Computed values

At the r²SCAN+rVV10 level, HfTiW$_2$O$_8$ [No. 8] shows a calculated bandgap energy of 0.00 eV. At the HSE06 hybrid DFT level, TaRh5Ga4 [P4/mmm] shows a calculated bandgap energy of 0.00 eV. At the DFT (PBEsol) level, the (101) surface plane of Zr$_3$RuFe$_2$ [No. 123] (6.0 Å film) shows a calculated bandgap energy of 0.00 eV. When bulk InSbSe3 (α, orthorhombic) is measured, the band gap is 1.1 eV. According to HSE06+D3, a two-dimensional (2D) nanosheet of InSbSe$_3$ [No. 36] (2 layers) has a calculated bandgap energy of 0.87 eV. According to HISS, the (110) surface plane of Ra$_2$PbTeO$_6$ [No. 225] (6.2 Å film) has a calculated bandgap energy of 4.26 eV. According to HSE06 hybrid DFT, BaGeAsP [No. 24] has a calculated bandgap energy of 0.83 eV. According to HISS, Ca2IrAuIn4 [Pm] has a calculated bandgap energy of 0.00 eV. According to HSE03, BaSc4Al5 [P4/mmm] has a calculated bandgap energy of 0.00 eV. According to rev-vdW-DF2, Sr$_3$LiIn$_2$ [No. 10] has a calculated bandgap energy of 0.00 eV. According to HSE06 hybrid DFT, the (010) surface plane of RaAg$_2$SnSe$_4$ [No. 23] (11.3 Å film) has a calculated bandgap energy of 2.00 eV. At the HSE06 hybrid DFT level, Zr$_2$PdGe$_2$ [No. 127] shows a calculated bandgap energy of 0.00 eV. According to DFT (PBEsol), the (010) surface of YAu6Al [C2/m] (6.5 Å film) has a calculated bandgap energy of 0.00 eV. At the DFT-LDA level, the (100) surface of Pd2Te2SeS [P21] (18.3 Å film) shows a calculated bandgap energy of 0.00 eV. At the r2SCAN meta-GGA level, a (10$\bar{1}$0)-oriented film of Ti$_2$Sn (about 8 Å thick, with Pb for the outermost Sn) shows a calculated bandgap energy of 0.00 eV. According to HSE06 hybrid DFT, TiV3N [P4/mmm] has a calculated bandgap energy of 0.00 eV. According to HISS, the (110) surface plane of Ir$_4$Co$_5$ [No. 139] (11.0 Å film) has a calculated bandgap energy of 0.00 eV. At the HSE06 hybrid DFT level, the (111) surface plane of VCr [No. 227] (10.0 Å film) shows a calculated bandgap energy of 0.00 eV. According to r2SCAN meta-GGA, In$_3$Ti$_2$SnO$_6$ [No. 12] has a calculated bandgap energy of 0.00 eV. According to PBEsol+DMFT, manganese aluminum oxide spinel (remark: not the ground state) has a calculated bandgap energy of 5.01 eV. At the r²SCAN+D3(BJ) level, the (010) surface plane of SrCa$_4$S$_5$ [No. 12] (8.1 Å film) shows a calculated bandgap energy of 2.73 eV. At the HSE06 hybrid DFT level, the (100) surface plane of SrCoRuGe$_2$ [No. 119] (6.2 Å film) shows a calculated bandgap energy of 0.00 eV. According to HISS+SOC, the (110) surface plane of RhSbO$_4$ [No. 109] (11.6 Å film) has a calculated bandgap energy of 3.29 eV. At the r²SCAN+D3(BJ) level, the (100) surface plane of K$_2$CdCl$_4$ [No. 12] (11.5 Å film) shows a calculated bandgap energy of 4.46 eV. According to HSE12s, the (010) surface plane of FeIr$_5$ [No. 8] (6.8 Å film) has a calculated bandgap energy of 0.00 eV.